Relaxed structures from a DFT study of In at the Σ3 (112)[1-10] symmetric tilt grain boundary in fcc Rh

They can include metastable forms and reference structures, such as a clean host or a free molecule. Learned potentials proposed many of the starting structures, and made any amorphous part.

A periodic cell (InRh127), relaxed in r2SCAN with the first 24 atoms held:
128
Lattice="5.3749 6.5829 0 -5.3749 6.5829 0 0 0 25.2378" pbc="T T T"
Rh 0.672 1.58 0.533
Rh -2.016 8.163 0.533
Rh 0.672 8.163 0.533
Rh 3.359 8.163 0.533
Rh -3.359 6.036 1.347
Rh -0.672 6.036 1.347
Rh 2.016 6.036 1.347
Rh 4.703 6.036 1.347
Rh -2.016 3.812 1.971
Rh 0.672 3.812 1.971
Rh -2.016 10.395 1.971
Rh 0.672 10.395 1.971
Rh -4.703 7.104 23.267
Rh -2.016 7.104 23.267
Rh 0.672 7.104 23.267
Rh 3.359 7.104 23.267
Rh -0.672 2.744 23.891
Rh 2.016 2.744 23.891
Rh -0.672 9.327 23.891
Rh 2.016 9.327 23.891
Rh -2.016 4.871 24.705
Rh 0.672 4.871 24.705
Rh 3.359 4.871 24.705
Rh 0.672 11.454 24.705
Rh -0.672 1.648 2.812
Rh -3.36 8.234 2.811
Rh -0.672 8.231 2.81
Rh 2.017 8.233 2.811
Rh -4.705 6.031 3.637
Rh -2.017 6.031 3.642
Rh 0.673 6.031 3.641
Rh 3.361 6.03 3.637
Rh -0.673 3.842 4.328
Rh 2.014 3.843 4.326
Rh -0.673 10.428 4.328
Rh 2.014 10.426 4.326
Rh 0.671 1.66 5.144
Rh -2.015 8.245 5.141
Rh 0.67 8.245 5.141
Rh 3.359 8.242 5.144
Rh -3.354 6.056 5.93
Rh -0.674 6.059 5.945
Rh 2.006 6.056 5.929
Rh 4.701 6.059 5.947
Rh -2.013 10.438 6.649
Rh 0.668 10.439 6.649
Rh -2.018 3.856 6.653
Rh 0.674 3.856 6.653
Rh -0.673 1.663 7.468
Rh -3.36 8.248 7.461
Rh -0.673 8.243 7.463
Rh 2.014 8.248 7.461
Rh -4.7 6.065 8.255
Rh -2.018 6.067 8.265
Rh 0.673 6.066 8.265
Rh 3.355 6.065 8.255
Rh -0.674 3.885 8.955
Rh 2.029 3.892 8.956
Rh -0.674 10.451 8.956
Rh 1.998 10.475 8.955
Rh 0.689 1.715 9.785
Rh -2.019 8.248 9.798
Rh 0.672 8.249 9.797
Rh 3.338 8.297 9.785
Rh -3.317 6.082 10.631
Rh 1.969 6.083 10.632
Rh -0.674 6.093 10.655
In 4.701 6.16 10.82
Rh -2.029 3.879 11.242
Rh 0.68 3.879 11.242
Rh -2.044 10.41 11.265
Rh 0.695 10.41 11.264
Rh -3.38 8.308 12.098
Rh -0.674 8.317 12.092
Rh 2.031 8.309 12.098
Rh -0.674 1.883 12.175
Rh -3.367 4.958 13.168
Rh -0.675 4.955 13.164
Rh 2.017 4.957 13.168
Rh -0.675 11.446 13.228
Rh -4.711 7.08 13.951
Rh -2.018 7.091 13.95
Rh 0.67 7.09 13.95
Rh 3.363 7.079 13.951
Rh -0.674 2.733 14.65
Rh 2.01 2.725 14.609
Rh 2.015 9.308 14.609
Rh -0.675 9.275 14.652
Rh -2.021 4.904 15.447
Rh 0.671 4.904 15.447
Rh 3.354 4.897 15.465
Rh 0.672 11.481 15.465
Rh -3.362 7.109 16.261
Rh -0.674 7.106 16.262
Rh 2.014 7.109 16.26
Rh 4.701 7.111 16.261
Rh -2.02 2.717 16.974
Rh 0.673 2.717 16.974
Rh -2.02 9.295 16.978
Rh 0.673 9.296 16.979
Rh -3.358 4.909 17.784
Rh -0.674 4.908 17.779
Rh 2.011 4.909 17.784
Rh -0.674 11.492 17.782
Rh -4.703 7.103 18.575
Rh -2.017 7.102 18.573
Rh 0.671 7.102 18.573
Rh 3.357 7.103 18.575
Rh -0.673 2.724 19.297
Rh 2.013 2.725 19.299
Rh -0.674 9.307 19.298
Rh 2.015 9.308 19.299
Rh -2.015 4.92 20.098
Rh 0.67 4.92 20.098
Rh 3.358 4.921 20.096
Rh 0.671 11.504 20.097
Rh -3.36 7.111 20.904
Rh -0.673 7.112 20.904
Rh 2.014 7.111 20.904
Rh 4.702 7.111 20.904
Rh -2.016 2.717 21.601
Rh 0.671 2.717 21.601
Rh -2.016 9.3 21.601
Rh 0.671 9.3 21.601
Rh -3.359 4.93 22.427
Rh -0.672 4.931 22.426
Rh 2.014 4.93 22.426
Rh -0.673 11.514 22.426

A periodic cell (InRh127), relaxed in r2SCAN with the first 24 atoms held:
128
Lattice="5.3749 6.5829 0 -5.3749 6.5829 0 0 0 25.2378" pbc="T T T"
Rh 0.672 1.58 0.533
Rh -2.016 8.163 0.533
Rh 0.672 8.163 0.533
Rh 3.359 8.163 0.533
Rh -3.359 6.036 1.347
Rh -0.672 6.036 1.347
Rh 2.016 6.036 1.347
Rh 4.703 6.036 1.347
Rh -2.016 3.812 1.971
Rh 0.672 3.812 1.971
Rh -2.016 10.395 1.971
Rh 0.672 10.395 1.971
Rh -4.703 7.104 23.267
Rh -2.016 7.104 23.267
Rh 0.672 7.104 23.267
Rh 3.359 7.104 23.267
Rh -0.672 2.744 23.891
Rh 2.016 2.744 23.891
Rh -0.672 9.327 23.891
Rh 2.016 9.327 23.891
Rh -2.016 4.871 24.705
Rh 0.672 4.871 24.705
Rh 3.359 4.871 24.705
Rh 0.672 11.454 24.705
Rh -0.672 1.647 2.81
Rh -3.36 8.229 2.81
Rh -0.672 8.23 2.811
Rh 2.016 8.229 2.81
Rh -4.705 6.026 3.637
Rh -2.016 6.025 3.638
Rh 0.672 6.026 3.638
Rh 3.361 6.026 3.638
Rh -0.673 3.837 4.322
Rh 2.015 3.839 4.324
Rh -0.673 10.419 4.325
Rh 2.014 10.421 4.324
Rh 0.673 1.65 5.14
Rh -2.015 8.235 5.136
Rh 0.671 8.235 5.137
Rh 3.358 8.232 5.14
Rh -3.363 6.043 5.941
Rh -0.673 6.048 5.941
Rh 2.016 6.043 5.941
Rh 4.702 6.044 5.947
Rh -2.015 3.844 6.64
Rh 0.671 3.844 6.64
Rh -2.016 10.426 6.653
Rh 0.672 10.426 6.652
Rh -3.371 8.235 7.443
Rh 2.024 8.236 7.444
Rh -0.673 1.658 7.453
Rh -0.673 8.241 7.454
Rh -4.7 6.054 8.274
Rh -2.013 6.052 8.262
Rh 0.669 6.052 8.261
Rh 3.356 6.054 8.274
Rh -0.673 3.849 8.947
Rh 2.009 3.864 8.95
Rh 2.019 10.447 8.95
Rh -0.673 10.445 8.963
Rh 0.669 1.663 9.789
Rh -2.045 8.241 9.756
Rh 0.698 8.24 9.755
Rh 3.359 8.246 9.789
Rh -0.673 6.021 10.565
Rh -3.345 6.094 10.644
Rh 1.999 6.093 10.644
Rh 4.702 6.076 10.637
Rh -2.037 10.474 11.232
Rh 0.691 10.474 11.231
Rh -2.018 3.852 11.26
Rh 0.673 3.852 11.26
Rh -0.674 1.72 12.089
Rh -3.419 8.303 12.089
In -0.673 8.314 12.125
Rh 2.072 8.304 12.089
Rh -3.362 4.987 13.162
Rh -0.674 5.004 13.156
Rh 2.013 4.986 13.162
Rh -0.675 11.562 13.166
Rh -4.707 7.117 13.975
Rh -2.062 7.113 14.015
Rh 0.715 7.113 14.015
Rh 3.36 7.117 13.975
Rh -0.673 2.764 14.6
Rh 2.007 2.761 14.604
Rh 2.02 9.343 14.603
Rh -0.674 9.357 14.706
Rh -2.015 4.922 15.451
Rh 0.666 4.921 15.451
Rh 3.353 4.93 15.453
Rh 0.673 11.512 15.453
Rh -3.37 7.134 16.294
Rh -0.673 7.142 16.27
Rh 2.023 7.135 16.294
Rh 4.701 7.137 16.272
Rh -2.015 2.742 16.97
Rh 0.668 2.741 16.971
Rh -2.025 9.322 16.991
Rh 0.678 9.322 16.991
Rh -3.359 4.929 17.785
Rh -0.673 4.93 17.78
Rh 2.012 4.929 17.785
Rh -0.674 11.513 17.782
Rh -4.705 7.121 18.583
Rh -2.016 7.12 18.587
Rh 0.672 7.121 18.588
Rh 3.36 7.121 18.583
Rh -0.673 2.74 19.298
Rh 2.012 2.742 19.3
Rh -0.674 9.325 19.303
Rh 2.017 9.325 19.3
Rh -2.015 4.932 20.098
Rh 0.67 4.932 20.098
Rh 3.359 4.935 20.099
Rh 0.67 11.517 20.099
Rh -3.361 7.121 20.909
Rh -0.672 7.122 20.91
Rh 2.016 7.122 20.91
Rh 4.702 7.122 20.911
Rh -2.014 2.726 21.603
Rh 0.67 2.726 21.604
Rh -2.017 9.31 21.601
Rh 0.673 9.31 21.601
Rh -3.36 4.934 22.427
Rh -0.672 4.936 22.427
Rh 2.015 4.935 22.427
Rh -0.672 11.518 22.427

A periodic cell (InRh127), relaxed in r2SCAN with the first 24 atoms held:
128
Lattice="5.3749 6.5829 0 -5.3749 6.5829 0 0 0 25.2378" pbc="T T T"
Rh 0.672 1.58 0.533
Rh -2.016 8.163 0.533
Rh 0.672 8.163 0.533
Rh 3.359 8.163 0.533
Rh -3.359 6.036 1.347
Rh -0.672 6.036 1.347
Rh 2.016 6.036 1.347
Rh 4.703 6.036 1.347
Rh -2.016 3.812 1.971
Rh 0.672 3.812 1.971
Rh -2.016 10.395 1.971
Rh 0.672 10.395 1.971
Rh -4.703 7.104 23.267
Rh -2.016 7.104 23.267
Rh 0.672 7.104 23.267
Rh 3.359 7.104 23.267
Rh -0.672 2.744 23.891
Rh 2.016 2.744 23.891
Rh -0.672 9.327 23.891
Rh 2.016 9.327 23.891
Rh -2.016 4.871 24.705
Rh 0.672 4.871 24.705
Rh 3.359 4.871 24.705
Rh 0.672 11.454 24.705
Rh -0.672 1.644 2.816
Rh -3.361 8.223 2.811
Rh -0.672 8.229 2.813
Rh 2.017 8.223 2.811
Rh -4.704 6.02 3.645
Rh -2.016 6.021 3.637
Rh 0.672 6.021 3.637
Rh 3.36 6.019 3.646
Rh -0.673 3.834 4.335
Rh 2.002 3.829 4.314
Rh -0.673 10.416 4.332
Rh 2.026 10.413 4.314
Rh 0.671 1.643 5.149
Rh -2.015 8.225 5.14
Rh 0.669 8.225 5.14
Rh 3.358 8.226 5.149
Rh -0.673 6.015 5.936
Rh 2.011 6.04 5.95
Rh -3.358 6.04 5.95
Rh 4.701 6.026 5.961
Rh -2.043 10.412 6.627
Rh 0.698 10.412 6.627
Rh -2.014 3.83 6.664
Rh 0.669 3.83 6.664
Rh -0.674 8.185 7.448
Rh -0.674 1.638 7.473
Rh -3.345 8.242 7.466
Rh 1.998 8.242 7.467
Rh -2.016 6.029 8.277
Rh 0.672 6.029 8.277
Rh -4.681 6.071 8.278
Rh 3.335 6.071 8.276
Rh -0.674 3.841 8.989
Rh 1.955 3.843 8.988
In -0.674 10.427 8.997
Rh 2.071 10.426 8.988
Rh 0.666 1.632 9.819
Rh -2.04 8.171 9.825
Rh 0.69 8.171 9.824
Rh 3.361 8.215 9.818
Rh -3.374 6.028 10.657
Rh -0.674 6.034 10.651
Rh 2.026 6.027 10.655
Rh 4.701 6.085 10.708
Rh -2.02 3.821 11.303
Rh 0.672 3.821 11.303
Rh -2.034 10.396 11.339
Rh 0.686 10.395 11.339
Rh -0.675 1.712 12.11
Rh -3.367 8.265 12.099
Rh -0.674 8.265 12.091
Rh 2.019 8.264 12.099
Rh -3.354 5.018 13.174
Rh -0.675 5.011 13.165
Rh 2.004 5.018 13.174
Rh -0.675 11.593 13.17
Rh -4.709 7.135 13.989
Rh -2.017 7.131 13.986
Rh 0.67 7.132 13.985
Rh 3.362 7.135 13.989
Rh -0.674 2.778 14.601
Rh 2.014 2.778 14.598
Rh -0.674 9.358 14.597
Rh 2.013 9.36 14.599
Rh 3.356 4.942 15.45
Rh 0.67 11.525 15.45
Rh -2.016 4.943 15.45
Rh 0.668 4.944 15.45
Rh -3.361 7.15 16.276
Rh -0.674 7.148 16.277
Rh 2.014 7.15 16.276
Rh 4.701 7.149 16.279
Rh -2.018 2.754 16.964
Rh 0.671 2.754 16.964
Rh -2.017 9.335 16.963
Rh 0.669 9.335 16.963
Rh -3.361 4.94 17.778
Rh -0.674 4.94 17.781
Rh 2.013 4.94 17.778
Rh -0.674 11.523 17.777
Rh -4.704 7.13 18.583
Rh -2.017 7.13 18.583
Rh 0.671 7.13 18.583
Rh 3.358 7.13 18.583
Rh -0.674 2.75 19.29
Rh 2.014 2.749 19.291
Rh -0.674 9.332 19.29
Rh 2.014 9.332 19.291
Rh -2.017 4.939 20.095
Rh 0.671 4.939 20.096
Rh 3.359 4.939 20.095
Rh 0.671 11.522 20.095
Rh -3.36 7.127 20.908
Rh -0.673 7.126 20.909
Rh 2.015 7.127 20.908
Rh 4.702 7.126 20.908
Rh -2.016 2.73 21.597
Rh 0.671 2.731 21.597
Rh -2.016 9.313 21.597
Rh 0.671 9.313 21.597
Rh -3.359 4.937 22.425
Rh -0.672 4.937 22.427
Rh 2.015 4.937 22.425
Rh -0.672 11.519 22.425

A periodic cell (InRh127), relaxed in r2SCAN with the first 24 atoms held:
128
Lattice="5.3749 6.5829 0 -5.3749 6.5829 0 0 0 25.2378" pbc="T T T"
Rh 0.672 1.58 0.533
Rh -2.016 8.163 0.533
Rh 0.672 8.163 0.533
Rh 3.359 8.163 0.533
Rh -3.359 6.036 1.347
Rh -0.672 6.036 1.347
Rh 2.016 6.036 1.347
Rh 4.703 6.036 1.347
Rh -2.016 3.812 1.971
Rh 0.672 3.812 1.971
Rh -2.016 10.395 1.971
Rh 0.672 10.395 1.971
Rh -4.703 7.104 23.267
Rh -2.016 7.104 23.267
Rh 0.672 7.104 23.267
Rh 3.359 7.104 23.267
Rh -0.672 2.744 23.891
Rh 2.016 2.744 23.891
Rh -0.672 9.327 23.891
Rh 2.016 9.327 23.891
Rh -2.016 4.871 24.705
Rh 0.672 4.871 24.705
Rh 3.359 4.871 24.705
Rh 0.672 11.454 24.705
Rh -0.672 1.642 2.812
Rh -3.358 8.225 2.813
Rh -0.671 8.224 2.812
Rh 2.016 8.225 2.812
Rh -4.705 6.015 3.638
Rh -2.015 6.014 3.636
Rh 0.675 6.014 3.638
Rh 3.36 6.011 3.639
Rh -0.67 3.825 4.335
Rh 2.017 3.825 4.332
Rh -0.673 10.407 4.331
Rh 2.014 10.408 4.335
Rh 0.671 1.634 5.141
Rh -2.015 8.222 5.147
Rh 0.674 8.217 5.14
Rh 3.36 8.217 5.141
Rh -3.361 6.027 5.938
Rh -0.671 6.027 5.938
Rh 2.017 6.025 5.948
Rh 4.701 6.026 5.948
Rh 0.665 3.824 6.647
Rh 0.681 10.407 6.647
Rh -2.014 3.825 6.664
Rh -2.014 10.408 6.671
Rh -0.673 1.629 7.46
Rh -3.36 8.213 7.455
Rh -0.671 8.213 7.455
Rh 2.017 8.211 7.46
Rh -4.702 6.024 8.274
Rh -2.014 5.999 8.254
Rh 0.674 6.024 8.274
Rh 3.361 6.014 8.287
Rh -0.673 3.828 8.97
Rh 1.991 3.828 8.962
Rh -0.646 10.412 8.961
Rh 2.017 10.412 8.97
Rh 0.682 1.64 9.791
Rh -2.015 8.158 9.753
Rh 0.663 8.222 9.791
Rh 3.359 8.214 9.8
Rh -3.356 6.027 10.622
Rh -0.673 6.026 10.622
Rh 1.998 6.077 10.627
Rh 4.723 6.078 10.627
Rh -2.015 3.827 11.297
Rh 0.619 3.812 11.298
In -2.015 10.36 11.341
Rh 0.726 10.396 11.298
Rh -0.678 1.689 12.098
Rh -3.407 8.198 12.077
Rh -0.623 8.199 12.077
Rh 2.023 8.271 12.098
Rh -3.364 5.052 13.161
Rh -0.668 5.052 13.162
Rh 1.99 5.09 13.186
Rh -0.645 11.672 13.186
Rh -4.694 7.18 14.02
Rh -2.014 7.175 13.984
Rh 0.665 7.18 14.02
Rh 3.36 7.168 13.998
Rh -0.671 2.821 14.594
Rh 2.015 2.809 14.595
Rh -0.67 9.393 14.596
Rh 2.016 9.404 14.595
Rh -2.014 4.98 15.445
Rh 3.36 4.975 15.441
Rh 0.667 4.98 15.461
Rh 0.679 11.562 15.461
Rh -3.354 7.186 16.293
Rh -0.675 7.186 16.292
Rh 2.016 7.186 16.287
Rh 4.704 7.186 16.287
Rh -2.015 2.788 16.962
Rh 0.672 2.787 16.966
Rh -2.015 9.373 16.962
Rh 0.673 9.37 16.966
Rh -3.358 4.97 17.78
Rh -0.671 4.97 17.78
Rh 2.017 4.969 17.78
Rh -0.672 11.552 17.78
Rh -4.703 7.155 18.592
Rh -2.014 7.156 18.593
Rh 0.674 7.155 18.592
Rh 3.361 7.155 18.591
Rh -0.672 2.773 19.291
Rh 2.016 2.773 19.291
Rh -0.672 9.356 19.291
Rh 2.016 9.356 19.291
Rh -2.015 4.957 20.098
Rh 0.672 4.958 20.098
Rh 3.361 4.959 20.096
Rh 0.674 11.54 20.098
Rh -3.358 7.141 20.913
Rh -0.672 7.142 20.913
Rh 2.015 7.142 20.912
Rh 4.705 7.141 20.912
Rh -2.015 2.744 21.598
Rh 0.672 2.744 21.598
Rh -2.015 9.327 21.597
Rh 0.673 9.327 21.598
Rh -3.359 4.943 22.427
Rh -0.67 4.944 22.427
Rh 2.016 4.943 22.427
Rh -0.672 11.526 22.427

A periodic cell (InRh127), relaxed in r2SCAN with the first 24 atoms held:
128
Lattice="5.3749 6.5829 0 -5.3749 6.5829 0 0 0 25.2378" pbc="T T T"
Rh 0.672 1.58 0.533
Rh -2.016 8.163 0.533
Rh 0.672 8.163 0.533
Rh 3.359 8.163 0.533
Rh -3.359 6.036 1.347
Rh -0.672 6.036 1.347
Rh 2.016 6.036 1.347
Rh 4.703 6.036 1.347
Rh -2.016 3.812 1.971
Rh 0.672 3.812 1.971
Rh -2.016 10.395 1.971
Rh 0.672 10.395 1.971
Rh -4.703 7.104 23.267
Rh -2.016 7.104 23.267
Rh 0.672 7.104 23.267
Rh 3.359 7.104 23.267
Rh -0.672 2.744 23.891
Rh 2.016 2.744 23.891
Rh -0.672 9.327 23.891
Rh 2.016 9.327 23.891
Rh -2.016 4.871 24.705
Rh 0.672 4.871 24.705
Rh 3.359 4.871 24.705
Rh 0.672 11.454 24.705
Rh -0.671 1.645 2.812
Rh -3.358 8.23 2.809
Rh -0.673 8.23 2.809
Rh 2.015 8.227 2.812
Rh -4.704 6.02 3.638
Rh -2.016 6.024 3.64
Rh 0.673 6.02 3.638
Rh 3.359 6.022 3.641
Rh -0.674 3.837 4.326
Rh 2.015 3.836 4.335
Rh -0.674 10.419 4.335
Rh 2.015 10.42 4.326
Rh 0.66 1.65 5.124
Rh -2.017 8.234 5.138
Rh 0.681 8.233 5.124
Rh 3.358 8.232 5.144
Rh -3.36 6.04 5.94
Rh -0.675 6.041 5.94
Rh 2.012 6.041 5.95
Rh 4.703 6.041 5.95
Rh -2.016 3.823 6.656
Rh 0.668 3.842 6.659
Rh -2.016 10.418 6.674
Rh 0.676 10.424 6.659
Rh -3.39 8.232 7.424
Rh -0.644 8.232 7.424
Rh -0.675 1.647 7.464
Rh 2.016 8.23 7.464
Rh -2.016 5.999 8.253
Rh 3.359 6.048 8.285
Rh -4.685 6.061 8.276
Rh 0.654 6.062 8.275
Rh -0.672 3.851 8.979
Rh 1.994 3.892 8.967
Rh 2.013 10.434 8.98
Rh -0.653 10.474 8.968
Rh 0.623 1.641 9.812
In -2.017 8.216 9.775
Rh 0.717 8.224 9.812
Rh 3.357 8.226 9.812
Rh -3.391 6.016 10.67
Rh -0.644 6.015 10.667
Rh 2.013 6.058 10.657
Rh 4.702 6.059 10.658
Rh -2.017 3.83 11.279
Rh 0.686 3.817 11.289
Rh -2.017 10.445 11.303
Rh 0.654 10.399 11.289
Rh -0.674 1.701 12.107
Rh -3.389 8.299 12.128
Rh -0.646 8.297 12.127
Rh 2.014 8.284 12.106
Rh -3.361 4.986 13.167
Rh -0.675 4.987 13.166
Rh 2.009 4.991 13.177
Rh -0.671 11.574 13.177
Rh -4.704 7.113 13.989
Rh -2.017 7.12 13.969
Rh 0.671 7.114 13.989
Rh 3.358 7.115 13.978
Rh -0.674 2.757 14.609
Rh 2.014 2.764 14.623
Rh -0.674 9.347 14.623
Rh 2.013 9.34 14.61
Rh -2.017 4.93 15.445
Rh 0.667 4.928 15.452
Rh 3.357 4.931 15.456
Rh 0.672 11.511 15.451
Rh -3.361 7.137 16.276
Rh -0.674 7.137 16.276
Rh 2.015 7.136 16.277
Rh 4.7 7.136 16.277
Rh -2.017 2.741 16.968
Rh 0.669 2.741 16.971
Rh -2.017 9.323 16.972
Rh 0.672 9.324 16.971
Rh -3.36 4.93 17.779
Rh -0.674 4.93 17.78
Rh 2.013 4.93 17.782
Rh -0.673 11.513 17.781
Rh -4.703 7.121 18.582
Rh -2.016 7.121 18.583
Rh 0.671 7.121 18.582
Rh 3.359 7.121 18.584
Rh -0.674 2.742 19.294
Rh 2.014 2.741 19.295
Rh -0.674 9.325 19.295
Rh 2.015 9.325 19.294
Rh -2.016 4.933 20.097
Rh 0.671 4.933 20.097
Rh 3.359 4.933 20.097
Rh 0.672 11.516 20.097
Rh -3.36 7.122 20.908
Rh -0.672 7.122 20.909
Rh 2.014 7.122 20.908
Rh 4.703 7.122 20.908
Rh -2.016 2.727 21.599
Rh 0.671 2.727 21.6
Rh -2.016 9.31 21.6
Rh 0.672 9.31 21.6
Rh -3.359 4.935 22.427
Rh -0.672 4.935 22.427
Rh 2.016 4.935 22.426
Rh -0.672 11.518 22.427

A slab (InRh127), relaxed in r2SCAN with the first 24 atoms held:
128
Lattice="5.3749 6.5829 0 -5.3749 6.5829 0 0 0 36.99" pbc="T T F"
Rh -4.706 7.118 16.522
Rh -2.018 7.118 16.522
Rh 0.669 7.118 16.522
Rh 3.356 7.118 16.522
Rh -0.675 2.756 17.149
Rh 2.013 2.756 17.149
Rh -0.675 9.339 17.149
Rh 2.013 9.339 17.149
Rh -2.019 4.884 17.958
Rh 0.669 4.884 17.958
Rh 3.357 4.884 17.958
Rh 0.669 11.467 17.958
Rh 0.669 1.593 19.028
Rh -2.018 8.175 19.028
Rh 0.669 8.175 19.028
Rh 3.356 8.175 19.028
Rh -3.362 6.047 19.837
Rh -0.675 6.047 19.837
Rh 2.013 6.048 19.837
Rh 4.7 6.047 19.837
Rh -2.019 3.826 20.464
Rh 0.669 3.826 20.464
Rh -2.018 10.409 20.464
Rh 0.669 10.409 20.464
Rh -3.363 5.004 6.498
Rh -0.675 5.004 6.498
Rh 2.012 5.004 6.498
Rh -0.675 11.587 6.498
Rh -4.708 7.146 7.216
Rh -2.021 7.146 7.217
Rh 0.667 7.146 7.217
Rh 3.354 7.146 7.216
Rh -0.676 2.737 7.862
Rh 2.012 2.737 7.861
Rh -0.676 9.32 7.861
Rh 2.012 9.32 7.861
Rh -2.019 4.941 8.715
Rh 0.668 4.941 8.715
Rh 3.355 4.941 8.714
Rh 0.668 11.524 8.715
Rh -3.364 7.164 9.51
Rh -0.676 7.164 9.51
Rh 2.011 7.164 9.51
Rh 4.699 7.164 9.51
Rh -2.019 2.762 10.221
Rh 0.669 2.762 10.221
Rh -2.019 9.345 10.221
Rh 0.669 9.345 10.221
Rh -3.362 4.943 11.013
Rh -0.675 4.943 11.013
Rh 2.013 4.943 11.013
Rh -0.675 11.526 11.012
Rh -4.706 7.135 11.809
Rh -2.019 7.135 11.809
Rh 0.669 7.135 11.809
Rh 3.356 7.135 11.809
Rh -0.675 2.758 12.543
Rh 2.013 2.758 12.543
Rh -0.675 9.341 12.543
Rh 2.013 9.341 12.543
Rh -2.019 4.954 13.349
Rh 0.669 4.954 13.349
Rh 3.356 4.954 13.348
Rh 0.669 11.537 13.348
Rh -3.362 7.141 14.149
Rh -0.675 7.141 14.149
Rh 2.013 7.141 14.149
Rh 4.7 7.14 14.15
Rh -2.018 2.742 14.849
Rh 0.669 2.742 14.849
Rh -2.018 9.325 14.849
Rh 0.669 9.325 14.849
Rh -3.363 4.951 15.679
Rh -0.675 4.952 15.679
Rh 2.013 4.951 15.679
Rh -0.675 11.534 15.678
Rh -0.674 1.66 21.313
Rh -3.364 8.24 21.308
Rh -0.674 8.241 21.307
Rh 2.015 8.241 21.308
Rh -4.706 6.035 22.136
Rh -2.017 6.034 22.137
Rh 0.667 6.034 22.137
Rh 3.356 6.034 22.136
Rh -0.675 3.848 22.836
Rh 2.015 3.848 22.834
Rh -0.675 10.429 22.833
Rh 2.011 10.431 22.834
Rh 0.673 1.66 23.645
Rh -2.015 8.243 23.638
Rh 0.665 8.244 23.638
Rh 3.351 8.242 23.645
Rh -3.363 6.043 24.44
Rh 2.013 6.043 24.44
Rh 4.7 6.046 24.444
Rh -0.675 6.051 24.449
Rh -2.022 3.845 25.172
Rh 0.672 3.845 25.172
Rh -2.017 10.423 25.178
Rh 0.667 10.423 25.179
Rh -0.675 1.656 25.972
Rh -3.369 8.232 25.957
Rh -0.675 8.241 25.984
Rh 2.019 8.233 25.957
Rh -4.704 6.055 26.763
Rh -2.017 6.056 26.765
Rh 0.666 6.056 26.765
Rh 3.353 6.054 26.763
Rh -0.676 3.86 27.465
Rh 2.018 3.867 27.479
Rh -0.676 10.447 27.494
Rh 2.006 10.45 27.479
Rh 0.679 1.654 28.264
Rh -2.013 8.225 28.296
Rh 0.663 8.225 28.295
Rh 3.345 8.237 28.263
Rh -3.359 6.042 29.108
Rh -0.676 6.01 29.097
Rh 2.007 6.042 29.108
Rh 4.698 6.027 29.123
Rh -2.034 3.857 29.763
Rh 0.682 3.857 29.763
Rh -2.027 10.46 29.771
Rh 0.675 10.46 29.771
Rh -0.676 1.728 30.484
Rh -3.429 8.292 30.516
Rh 2.076 8.293 30.516
In -0.676 8.201 30.818
